Calculated properties

U$_2$B$_3$C$_2$ (Cmmm)
functional: DFT (r2SCAN)
volume: 11.9 Å³ per atom

BaReO$_3$Cl$_3$ (Cm)
functional: r2SCAN+rVV10
volume: 21.7 Å³ per atom

Ti3Bi (Pm-3m), no spin
functional: r2SCAN+rVV10
energy of formation: -0.14 eV per atom

zinc aluminum telluride (ZnAl$_2$Te$_4$) (I-4)
functional: hybrid DFT (HSE06)
calculated least direct gap: 2.56 eV

Nb$_5$B$_2$P (P4/mbm)
functional: DFT (r2SCAN)
volume: 14.3 Å³ per atom

BaCuSb (P6$_3$/mmc)
functional: r2SCAN+rVV10
net moment: 0.00 μB per atom

nickel trifluoride (NiF$_3$) (Fm-3m)
functional: r2SCAN+U
energy of formation: -1.77 eV per atom

Cs$_2$Au$_3$P$_2$H (R-3m)
functional: r2SCAN+rVV10
net moment: 0.00 μB per atom

Cs$_2$EuI$_4$ (I4/mmm)
functional: DFT (r2SCAN)
volume: 55.4 Å³ per atom

KNiO2 (Pmmn)
functional: r2SCAN+U
net moment: 0.00 μB per atom

Fe$_3$CoB$_4$ (Pmm2)
functional: DFT (r2SCAN)
shear modulus: 173 GPa
Young's modulus: 424 GPa

TiCCl$_4$F$_4$ (P-1)
functional: r2SCAN+rVV10
volume: 18.6 Å³ per atom

Ca$_2$ThAl$_6$ (P6/mmm)
functional: DFT (r2SCAN)
shear modulus: 45 GPa
Young's modulus: 107 GPa

P$_4$S$_{13}$ (P1)
functional: PBE+D3
net moment: 0.00 μB per atom

Ba2AuN (P6_3/mmc, hexagonal)
functional: hybrid DFT (HSE06)
calculated least direct gap: 1.21 eV

K$_2$Be$_2$MnS$_4$ (I222)
functional: DFT (r2SCAN)
density: 2.56 g/cm³
energy above competing phases: 52 meV/atom
cohesive energy: 3.96 eV/atom

K$_2$BeC$_4$ (I-42d)
functional: DFT (r2SCAN)
volume: 17.7 Å³ per atom

Ca3Al2B14 (I4/mmm), no spin
functional: DFT (r2SCAN)
density: 2.59 g/cm³
cohesive energy: 5.67 eV/atom
states at Fermi level: 0.13 per eV per atom

Cs5Sc3Sb2Te10 (C2/m)
functional: r2SCAN+D3
energy of formation: -1.13 eV per atom

Rb$_2$As$_4$O$_7$ (C2)
functional: DFT (r2SCAN)
calculated least direct gap: 4.02 eV

NbClF3 (C2/m), scheme: MBD-FI, parts: chains
functional: PBE+MBD-FI
volume in PBE+MBD-FI: 17.76 Å³ per atom
binding energy of chains in PBE+MBD-FI: 108 meV/Å

cubic antiperovskite Mg$_3$SbN
functional: DFT (r2SCAN)
strongest infrared line: 458 cm⁻¹
strength of the strongest infrared line: 2907 km/mol per formula unit
strength per volume of all the infrared lines: 62.61 km/mol per Å³
share of the strongest infrared line in the strength of all: 57 %
highest vibration at Γ, without the longitudinal shift: 458 cm⁻¹

CsCaNi$_4$As$_4$ (P4/mmm)
functional: DFT (r2SCAN)
bulk modulus: 53 GPa

Y$_2$RuIrGa$_2$ (Pmn2$_1$)
functional: DFT (PBE)
bulk modulus: 117 GPa